formula & case & functional & remark & result \\
\hline
a Si vacancy near the interface of SiO2 on Si(001) (model 3) & 8.8 Å into the Si from interface 2, at a site bonded to 4 Si, Fermi level at the VBM of Si, against Si & DFT (r2SCAN) & one site in one model; not checked against measurements & E_f (q = +2) 4.20 eV; E_f (q = +1) 3.88 eV; E_f (q = 0) 3.82 eV \\
bare RuAl (110) substrate & C atom (bonded to O and Cr; one of 2 alike) of intact adsorbed Cr(CO)6, coverage 1.00 per nm² & PBEsol ΔSCF on r²SCAN+rVV10 geometries & its lab check passed, but had no case like this; at best metastable, as a reacted form is lower & E_B(C 1s) (E_F = 0, calibrated to one experimental line) 285.70 eV \\